Computed values

compound, system, functional, remark, result
bond scission in SiBrN(CH3)2* yielding SiN(CH3)2* + Br* on Si-terminated HfSi(210) (axes chosen so that b < c < a), -, rev-vdW-DF2, this method missed its lab check, activation energy from the adsorbed reactant 0.04 eV
InGaZnO4 in a low-density amorphous state at 5.53 g/cm³, "Zn atom (bonded to 4 O; 3.23 Å from the defect) at an O vacancy with one H 2.7 Å away (charge -1; as H on metal; the missing O was bonded to 2 In and 1 Zn; the metals nearest to the vacant site are Zn at 1.7 Å, In at 1.7 Å, In at 2.3 Å, Zn at 3.2 Å and In at 3.3 Å)", HSE06 on r²SCAN geometries, "such values missed their lab check; a learned potential made the glass; metals trap two of the electrons, and in HSE06 such forms are almost never as stable as charge +1", nuclear quadrupole coupling constant C_Q of ⁶⁷Zn -15.1 MHz
amorphous In-Zn oxide (In:Zn = 1:1), "O atom (bonded to 3 In and 1 Zn; 3.87 Å from the defect) at an O vacancy with one H 2.0 Å away (charge -1; as H on metal; the missing O was bonded to 1 In and 3 Zn; the metals nearest to the vacant site are In at 1.6 Å, Zn at 1.9 Å, Zn at 2.1 Å, Zn at 2.6 Å and Zn at 3.3 Å)", r2SCAN meta-GGA, "such values missed their lab check; a learned potential made the glass; it may ionize in a larger cell; metals trap two of the electrons, and in HSE06 such forms are almost never as stable as charge +1", ¹⁷O NMR quadrupolar coupling parameter C_Q -2.44 MHz; EFG tensor asymmetry 0.85
hydroxylated monoclinic ZrO2 (001) with a bridging OH density of 7.5 nm⁻², "reaction O-Ti(OiPr)3* + H2O → O-Ti(OH)(OiPr)2* + iPrOH (co-reactant's ligand exchange; following O-H* + Ti(OiPr)4 → O-Ti(OiPr)3* + iPrOH; the grafted Ti is bonded to two O and one OH of the surface), 1.07 nm² cell", r²SCAN+rVV10, charges from the smooth valence density, Bader atomic charge on the reacting Ti centre at the saddle point 2.33 e; Bader atomic charge on the reacting H centre at the saddle point 0.67 e
"silicon (100) surface (2×1) whose dimers each carry one hydrogen atom and one OH group, with all the groups on the same side of the row", "C atom (in a molecule with no bond to the surface; bonded to 2 H and 2 C; one of 4 alike) of intact adsorbed HexSH, coverage 0.85 per nm²", r²SCAN ΔSCF on r²SCAN+rVV10 geometries, "its lab check passed, but had no case like this; the surface is metastable, as it has a lower form", BE(C 1s) relative to E_vac of the surface prior to adsorption (single-line experimental calibration) 289.17 eV
wurtzite ZnO with Na on 25% of the cation sites and In on 25% of the cation sites, "stress-free, one quasi-random Zn24Na12In12O48 cell", r²SCAN+rVV10, -, volume per cation site 26.05 Å3; axial ratio c/a 1.452; mean internal coordinate u 0.4152
(10-10) LaCl3, "reaction La(NMe2)3* → La vacancy + La(NMe2)3(g) at a top La atom (originally bonded to 8 Cl), 1.96 nm² cell", rev-vdW-DF2//r²SCAN+rVV10, not checked against measurements; a state may be metastable, energy cost of releasing the etch product from the surface into the gas phase 3.93 eV
reaction 3 MoO2Br2(g) + 8 CH3OH(g) → Mo(s) + 2 MoOBr3(g) + 8 HCHO(g) + 4 H2(g) + 4 H2O(g), -, optB88-vdW//rev-vdW-DF2, "this method missed its lab check, putting depositions too far uphill", "reaction energy (electronic) 9.77 eV; Gibbs reaction energy at 200 °C, all gases at 1 bar each 3.74 eV; Gibbs reaction energy at 300 °C, all gases at 1 bar each 2.79 eV; Gibbs reaction energy at 400 °C, all gases at 1 bar each 1.82 eV"
AlAs (F-43m) with Cd on 3.12% of the Al sites (6.8×10²⁰ cm⁻³), "periodic array of neutral dopants, at the undoped r2SCAN lattice, no spin-orbit coupling", r2SCAN meta-GGA, "the same calculation in HSE06 missed its lab check; the mass is rough, as the band is strongly mixed", hole effective mass from the plasma frequency 0.573 m_e; unscreened Drude plasma energy 1.28 eV
a (111) superlattice of perovskite BaTiO3 and BaZrO3, "2 and 2 cation planes in turn, stress-free, space group Cm, pseudocubic axes a ≤ b ≤ c, single domain at 0 K and fixed strain", r²SCAN+rVV10 with PBEsol's Born charges and ε∞, "this method missed its lab check; functionals disagree on whether it's polar; the cell is polar, so this may be a frozen ferroelectric's response", directionally averaged static relative permittivity εr 255; static dielectric constant perpendicular to the layers 104; zero-frequency relative permittivity along a 338; static dielectric tensor component εbb 338; static relative permittivity along the c axis 90.6
"AlN(10-10), with one NH2 on each top Al and one H on each top N", "Al atom (bonded to 3 Cl, and to 2 N of the surface) of intact adsorbed AlCl3, coverage 1.08 per nm²", r²SCAN ΔSCF on r²SCAN+rVV10 geometries, not checked against measurements, Al 2p3/2 chemical shift referenced to the aluminum atom bonded to 3 Cl in the free AlCl3 molecule -4.20 eV; initial-state component of the Al 2p3/2 binding energy shift with respect to Al coordinated by 3 Cl atoms in gaseous AlCl3 -2.85 eV; final-state contribution to the Al 2p3/2 core-level shift relative to Al bonded to 3 Cl in gas-phase AlCl3 -1.35 eV
adsorbed CH3 on Ru(0001) with preadsorbed C2H5 at 5.9 per nm², 1.02 nm² cell, rev-vdW-DF2, -, shortest C–Ru bond length between adsorbate and surface 2.14 Å; carbon–hydrogen bond length in the adsorbate 1.10 Å
hydroxyl-covered monoclinic HfO2(001) with 7.6 bridged OH groups per nm², "band of the Hf-O stretch of OH bonded to two Hf (mixed with the antisymmetric Hf-O stretch of O bonded to three Hf; bend of OH bonded to two Hf; one mode per cell) at the reacting site before the step O-H* + (O)2HfCl2* → (O)3HfCl* + HCl (earlier: HfCl4 binds at O-H and loses Cl as HCl, then the grafted group loses Cl as HCl to another O-H; one surface proton had also moved), 1.1 nm² cell", r²SCAN+rVV10, "such values missed their lab check in r2SCAN+rVV10; less sure, as it couples to atoms that were held", harmonic vibrational frequency 426 cm^-1
amorphous oxide of Ga and Zn in the atomic ratio 1:2, "O atom (bonded to 4 Zn; 3.14 Å from the defect) at interstitial H (charge -1; as H on metal; nearest metals Zn at 1.6 Å, Ga at 2.9 Å, Zn at 3.0 Å, Zn at 3.2 Å and Ga at 3.4 Å)", HSE06 on r²SCAN geometries, such values missed their lab check; a learned potential made the glass; usually not the lowest form at this charge, ¹⁷O NMR quadrupolar coupling parameter C_Q -1.14 MHz
amorphous oxide of In and Ga in the atomic ratio 2:1, "O atom (neighbours Ga at 1.85 Å (which has 4 O), In at 2.19 Å (5 O), In at 2.20 Å (6 O), In at 2.39 Å (6 O); 2.52 Å from the defect) at an O vacancy (charge +2; the missing O was bonded to 3 In; nearest metals In at 1.8 Å, In at 2.1 Å, In at 2.5 Å, In at 3.3 Å and Ga at 3.3 Å)", r2SCAN meta-GGA, "such values missed their lab check; a learned potential made the glass; includes a lasting rearrangement of the glass; the sign means little, as η is near 1", ¹⁷O NMR quadrupolar coupling parameter C_Q -2.75 MHz; EFG tensor asymmetry 0.92
bare Al(111) surface, "band of the Mo-Cl stretch of Cl bonded to Mo (one mode per cell) at the reacting site after the step MoO2Cl2 → MoOCl2* + O*, 1.1 nm² cell", r²SCAN+rVV10, the product may have lower forms, average length of the stretching bonds 2.358 Å; longitudinal interatomic force constant (Cartesian IFC) of the bond 9.3 eV/Å²; share of the assigned vibration in the band 74 %